Computed values

We ran r2SCAN+rVV10 on monoclinic AuICl4 in C2/c and found that its electric field gradient V_zz at Au is -3.72 ×10²¹ V/m², its Au-site field-gradient asymmetry parameter is 0.16, its Au NQCC (absolute value) is 49.2 MHz and its highest NQR transition frequency for Au is 24.7 MHz.

When C13H11NO4 in P-1 is calculated with r2SCAN+rVV10 shifted to the HSE06 gap, the Abbe number V_d is 5.3.